First-principles data

- RbTlO in P4/nmm: HSE06@PBE calculated smallest direct gap 1.806 eV
- Hf2TiSnS8 in #8, sheet, 2 monolayers: PET-MAD-S 1.6+D3(BJ) (machine-learned potential) cleavage energy 0.37 J/m2